With r2SCAN+rVV10, we obtain for a single Rh adatom at an A step (with a square microfacet), with Mg in every second site of its edge, of Rh(111) (remark: this method missed its lab check on barriers; the adatom is metastable, as it's lower once it enters or rearranges the surface; the slab's magnetism may be an artefact; the added element's arrangement is assumed) a terrace hopping barrier, upper terrace of 0.237 eV, an activation energy for adatom hopping along the foot of the step of 0.825 eV, a ΔEES for the hopping mechanism, ETS(descent) − ETS(terrace) of 0.873 eV and an Ehrlich-Schwoebel (ES) barrier, exchange mechanism, as descent saddle minus terrace saddle of -0.060 eV.
Calculations on a single Cu adatom at an Ta-substituted B-type step of Cu(111), with every second edge atom replaced by Ta with r2SCAN+rVV10 (remark: this method missed its lab check on barriers; the adatom is metastable, as it's lower once it enters or rearranges the surface; the added element's arrangement is assumed) yield a terrace hopping barrier, upper terrace of 0.042 eV, an activation energy for adatom hopping along the foot of the step of 0.679 eV, an energy barrier for an adatom at the upper step edge to hop down to the lower terrace of 0.251 eV, a ΔEES for the hopping mechanism, ETS(descent) − ETS(terrace) of -0.034 eV, a step-descent barrier by exchange, from the upper step edge of 0.114 eV and an Ehrlich-Schwoebel (ES) barrier, exchange mechanism, as descent saddle minus terrace saddle of -0.171 eV.
With GGA-PBEsol, we obtain for a single Ta adatom at an A step (with a square microfacet) of Ru(0001) (remark: the same calculation in r2SCAN+rVV10 missed its lab check on barriers) a terrace hopping barrier, upper terrace of 0.491 eV, an activation energy for adatom hopping along the foot of the step of 0.971 eV, an energy barrier for an adatom at the upper step edge to hop down to the lower terrace of 1.202 eV, a ΔEES for the hopping mechanism, ETS(descent) − ETS(terrace) of 1.044 eV, a step-descent barrier by exchange, from the upper step edge of 0.348 eV and an Ehrlich-Schwoebel (ES) barrier, exchange mechanism, as descent saddle minus terrace saddle of 0.190 eV.
Calculations on Ir/Ir(111), single adatom at an A-type step with alternating Ir and Co edge atoms with RPBE (remark: the same calculation in r2SCAN+rVV10 missed its lab check on barriers; the adatom is metastable, as it's lower once it enters or rearranges the surface; the added element's arrangement is assumed) yield a terrace hopping barrier, upper terrace of 0.403 eV, an activation energy for adatom hopping along the foot of the step of 1.325 eV, an energy barrier for an adatom at the upper step edge to hop down to the lower terrace of 0.689 eV, a ΔEES for the hopping mechanism, ETS(descent) − ETS(terrace) of -0.035 eV, a step-descent barrier by exchange, from the upper step edge of 0.218 eV and an Ehrlich-Schwoebel (ES) barrier, exchange mechanism, as descent saddle minus terrace saddle of -0.506 eV.